Calculated properties

1. alpha-quartz germanium dioxide in P3221, No. 154: GGA-PBEsol lattice parameter a 4.987 Å, lattice parameter c 5.719 Å; vs expt.: a = 4.972, c = 5.684 Å (trigonal, C8 type)